Computed values

Q: What does r2SCAN+rVV10 give for Pb2Se3Tl2 in C2/m?
A: The ρ is 8.29 g/cm^3, the energy above the convex hull of competing phases is 32 meV atom⁻¹ and the cohesive energy Ec is 3.25 eV/atom.

Task: estimate the DFT-r2SCAN result for Ge2Th3 in P4/mbm.
Answer: ρ 10.48 g/cm^3, energy above the convex hull of competing phases -2 meV atom⁻¹, cohesive energy Ec 5.86 eV/atom and Fermi-level density of states 0.82 per eV per atom
Experimentally, it has a density of 10.48 g/cm³ (tetragonal).

Q: What does DFT-r2SCAN give for TaV2C in P-3m1?
A: The ρ is 9.56 g/cm^3, the energy above the convex hull of competing phases is 190 meV atom⁻¹, the cohesive energy Ec is 6.53 eV/atom and the Fermi-level density of states is 0.82 per eV per atom.

Q: What does r2SCAN+rVV10 give for BiCl6Er in C2?
A: The ρ is 4.08 g/cm^3 and the energy above the convex hull of competing phases is 18 meV atom⁻¹.